{"formula": "ZrCoNiSi2", "sg": "I-4m2, no. 119", "case": "uniaxial [001] strain of +2%, laterally clamped", "xc": "HISS", "density of states N(E) averaged over approximately EF ± 0.2 eV [states/eV per atom]": 0.225, "spin polarisation near the Fermi level [%]": 14.70, "highest spin moment of any atom [μB]": 1.649, "strain energy [meV/atom]": 4.710, "uniaxial normal stress (compression negative) [GPa]": 5.503}
{"formula": "Ta2Nb3V", "sg": "R-3m", "xc": "mBEEF", "density of states N(E) averaged over approximately EF ± 0.2 eV [states/eV per atom]": 0.891}
{"formula": "Au4AgSn3", "sg": "Pmm2, no. 25", "xc": "PBEsol+D3(BJ)", "density of states N(E) averaged over approximately EF ± 0.2 eV [states/eV per atom]": 0.389}
{"formula": "InAl3N3As", "sg": "R3m, no. 160", "case": "biaxially strained by -0.75% in the (0001) plane", "xc": "DFT (LDA)", "density of states N(E) averaged over approximately EF ± 0.2 eV [states/eV per atom]": 0.135, "strain energy [meV/atom]": 0.723, "average in-plane stress (tensile positive) [GPa]": -1.520}
{"formula": "In5PSb4", "sg": "R3m", "case": "+1.5% biaxial strain in the (0001) plane", "xc": "DFT (LDA)", "density of states N(E) averaged over approximately EF ± 0.2 eV [states/eV per atom]": 0.064}
{"formula": "Zn3In", "sg": "I4/mmm, no. 139", "case": "same cell size and shape as Pd3In", "xc": "r²SCAN+SOC", "density of states N(E) averaged over approximately EF ± 0.2 eV [states/eV per atom]": 0.271}
{"formula": "V3N", "sg": "P6322, no. 182", "xc": "revTPSS", "density of states N(E) averaged over approximately EF ± 0.2 eV [states/eV per atom]": 1.129}
{"formula": "Sc2PSe", "sg": "P4/mmm, no. 123", "xc": "WC+SOC", "density of states N(E) averaged over approximately EF ± 0.2 eV [states/eV per atom]": 0.390, "mean carrier speed at the Fermi energy [10⁵ m/s]": 6.312}